DFT results

[DFT-LDA] Sn5Ge4Si3 (space group Pm, #6), neutral vacant Si site (VSi) (next to 4 Sn), 24-atom cell: computed gap between filled and empty levels = 0.000 eV
[hybrid DFT (HSE06)] La5Ru3Ga2 (space group I213), neutral Ru-on-La antisite (4-fold site), 40-atom cell: computed gap between filled and empty levels = 0.000 eV
[vdW-DF2] Ga8PAs4Sb3 (space group R3m, #160): computed gap between filled and empty levels = 0.000 eV
[HSE06+D3(BJ)] nevskite (BiSe), vanadium replacing Bi (site 1 of 3), 1 in 18 (remark: doubtful: the moment doesn't fit the electron count, so bands are partly filled on this k-mesh): computed gap between filled and empty levels = 0.000 eV, net spin moment of the cell = 2.5 μB, largest spin moment on one atom = 2.558 μB
[r²SCAN+rVV10] CdPbO3 (space group R-3, #148), F replacing O (FO), 1 in 18: computed gap between filled and empty levels = 0.000 eV
[r²SCAN+D3(BJ)-ATM] CaBiO3 (space group C2/c, #15), neutral vacant Bi site (VBi) (site 1 of 2), 40-atom cell: computed gap between filled and empty levels = 0.000 eV
[hybrid DFT (HSE06)] LaPd6In (space group P4/mmm), Sn substituting for In, 1 in 4: computed gap between filled and empty levels = 0.000 eV
[DFT (PBEsol)] LiMoS2 (space group P-1, #2), neutral Mo antisite on the Li site (MoLi) (site 1 of 2), 32-atom cell: computed gap between filled and empty levels = 0.059 eV
[WC] rhombohedral double perovskite Ba2BiTaO6, Cr replacing Ta (CrTa), 1 in 4: computed gap between filled and empty levels = 0.000 eV
[hybrid DFT (HSE06)] Ba2GeAs2 (space group P21/c, #14), In replacing Ge (InGe), 1 in 8: computed gap between filled and empty levels = 0.432 eV, net spin moment of the cell = 1 μB, largest spin moment on one atom = 0.095 μB
[DFT (PBEsol)] Fr6Ga8Sn (space group Cm, #8), close pair: computed gap between filled and empty levels = 0.000 eV
[hybrid DFT (HSE06)] In3Ga4AsSb6 (space group P1, #1), neutral vacant In site (VIn) (site 2 of 3), 28-atom cell: computed gap between filled and empty levels = 0.000 eV